Computed values

monoclinic Ga₂O₃, (Li_Ga–F_O) defect complex, charge 0, spin 1/2, on the Ga site with 4 O at a mean 1.84 Å and the O site with 3 Ga at a mean 1.91 Å, about C1 symmetry, nucleus: Ga with 4 O at 1.82 to 1.86 Å, 3.31 Å from the atom with the most spin
functional: r²SCAN on HSE06 geometries
nuclear quadrupole coupling constant (NQCC) of gallium-69: 16.3 MHz
net spin within the atom's Voronoi cell: -0.002 electrons

wurtzite GaN, (Si_Ga–Cd_Ga) defect complex, charge +1, spin 1/2, about C1 symmetry, nucleus: Ga with 4 N at 1.93 to 1.95 Å, 1.95 Å from the atom with the most spin, the lower in isotropic coupling's size of 2 such
functional: HSE06
nuclear quadrupole coupling constant (NQCC) of gallium-69: 15.3 MHz
electric field gradient asymmetry parameter: 0.14
net spin within the atom's Voronoi cell: -0.007 electrons
s-orbital spin population in the atom's PAW sphere: -0.005 electrons
p contribution to the site's PAW-sphere spin magnetisation: -0.009 electrons
d-orbital spin population in the atom's PAW sphere: 0.007 electrons

InGaZnO₄ [P2/m, #10], Rh_Ga, Ga and Zn ordered in rows, charge 0, spin 1, about Cs symmetry, nucleus: Ga with 5 O at 1.87 to 2.19 Å, 3.35 Å from the atom with the most spin, mean of 2 alike
functional: PBEsol on HSE06 geometries
nuclear quadrupole coupling constant (NQCC) of gallium-69: 9.71 MHz
net spin within the atom's Voronoi cell: 0.010 electrons

w-AlN, (Li_Al–Ga_Al) defect complex, charge +1, spin 3/2, about Cs symmetry, nucleus: Ga with 4 N at 1.92 to 1.96 Å, part of the defect, 3.8 Å from the atom with the most spin
functional: PBEsol on HSE06 geometries
nuclear quadrupole coupling constant (NQCC) of gallium-69: 14.1 MHz
net spin within the atom's Voronoi cell: 0.003 electrons

rutile TiO2 [P42/mnm], Ga on Ti's site next to a vacancy of O, charge +2, spin 1/2, about C1 symmetry, nucleus: Ga with 5 O at 1.84 to 2.02 Å, part of the defect, 2.02 Å from the atom with the most spin
functional: r²SCAN on HSE06 geometries
nuclear quadrupole coupling constant (NQCC) of gallium-69: 25.9 MHz
net spin within the atom's Voronoi cell: -0.009 electrons

B4 ZnO, (Ga_Zn–Ag_Zn) defect complex, charge +1, spin 1/2, about C1 symmetry, nucleus: Ga with 4 O at 1.83 to 1.87 Å, part of the defect, 3.53 Å from the atom with the most spin
functional: DD-PBE0 on HSE06 geometries
nuclear quadrupole coupling constant (NQCC) of gallium-69: -11.5 MHz
net spin within the atom's Voronoi cell: 0.000 electrons

ordered Hf₀.₅Zr₀.₅O₂ [Pc, #7], (Ga_Hf–Ga_Hf) defect complex, polar orthorhombic phase, Hf and Zr in alternate (001) planes, charge -1, spin 1/2, about C1 symmetry, nucleus: Ga with 6 O at 1.90 to 2.16 Å, part of the defect, 1.9 Å from the atom with the most spin
functional: DD-PBE0 on HSE06 geometries
remark: this charge is never the stable one
nuclear quadrupole coupling constant (NQCC) of gallium-69: -19.2 MHz
net spin within the atom's Voronoi cell: -0.010 electrons

monoclinic ZrO₂ [P2₁/c, #14], Ga_Zr, charge +2, spin 3/2, about C1 symmetry, nucleus: Ga with 5 O at 1.87 to 2.17 Å, part of the defect, 2.17 Å from the atom with the most spin
functional: PBEsol on HSE06 geometries
remark: a lower, rearranged state exists
nuclear quadrupole coupling constant (NQCC) of gallium-69: -22.8 MHz
net spin within the atom's Voronoi cell: -0.008 electrons

corundum (Al₂O₃), (Zn_Al–Ga_Al) defect complex, charge +1, spin 1, about C1 symmetry, nucleus: Ga with 6 O at 1.88 to 2.08 Å, part of the defect, 4.92 Å from the atom with the most spin
functional: HSE06
remark: HSE06, which gave the structure, may spread the hole too far
nuclear quadrupole coupling constant (NQCC) of gallium-69: 14.0 MHz
electric field gradient asymmetry parameter: 0.02
net spin within the atom's Voronoi cell: -0.001 electrons
s-orbital spin population in the atom's PAW sphere: -0.002 electrons
p contribution to the site's PAW-sphere spin magnetisation: -0.002 electrons
d-orbital spin population in the atom's PAW sphere: 0.002 electrons